DFT results

Crystal	Case	Functional	Remark	Reaction energy of the conversion [eV]
amorphous SiO2 with 1.4 free OH per nm²	reaction Si* + 2 In(CH3)3(g) → [2 In in Si's place, with 2 CH3 adsorbed]* + Si(CH3)4(g) at a top Si atom (originally bonded to 4 O), 1.45 nm² cell	HSE06-D3(BJ)//r2SCAN+rVV10	not checked against measurements; a state may be metastable; another Si also takes a fifth neighbour, which the equation doesn't show; one patch of a glass that a learned potential made; the site is in a strained three-membered ring; the surface is metastable, as it has a lower form	-1.88
bare CoO(100)	reaction Co* + Ga(CH3)3(g) → [1 Ga in Co's place, with 1 CH3 adsorbed]* + Co(CH3)2(g) at a top Co atom (originally bonded to 5 O), 1.42 nm² cell	RPBE//r2SCAN+rVV10	not checked against measurements	1.41
Cu₂O (111) surface, no adsorbates	reaction Cu* + MoF6(g) → [1 Mo in Cu's place, with 5 F adsorbed]* + CuF(g) at a top Cu atom (originally bonded to 1 O), in-plane supercell area: 1.24 nm2	HSE06-D3(BJ)//r2SCAN+rVV10	not checked against measurements; another spin state is close in energy; its electronic state is in doubt; the new atom lies far from the old one's site	1.65
clean (101) surface of anatase TiO₂	reaction Ti* + SnCl4(g) → [1 Sn in Ti's place]* + TiCl4(g) at a top Ti atom (originally bonded to 5 O), in-plane supercell area: 1.55 nm2	rev-vdW-DF2//r2SCAN+rVV10	not checked against measurements	1.66
NiO (100) surface, no adsorbates	reaction Ni* + B(CH3)3(g) → [1 B in Ni's place, with 1 CH3 adsorbed]* + Ni(CH3)2(g) at a top Ni atom (originally bonded to 5 O), in-plane supercell area: 1.38 nm2	RPBE//r2SCAN+rVV10	not checked against measurements; another spin state is close in energy	1.17
CaO (100) surface, no adsorbates	reaction Ca* + MoF6(g) → [1 Mo in Ca's place, with 4 F adsorbed]* + CaF2(g) at a top Ca atom (originally bonded to 5 O), in-plane supercell area: 1.37 nm2	rev-vdW-DF2//r2SCAN+rVV10	not checked against measurements	-4.31
bare bixbyite Y2O3(111)	reaction Y* + GeCl4(g) → [1 Ge in Y's place, with 1 Cl adsorbed]* + YCl3(g) at a top Y atom (originally bonded to 5 O), 1.94 nm² cell	ωB97M-V//r2SCAN+rVV10	not checked against measurements	-0.79
bare bixbyite Sc2O3(111)	reaction Sc* + TiF4(g) → [1 Ti in Sc's place, with 1 F adsorbed]* + ScF3(g) at a top Sc atom (originally bonded to 5 O), 1.67 nm² cell	RPBE//r2SCAN+rVV10	not checked against measurements	-0.04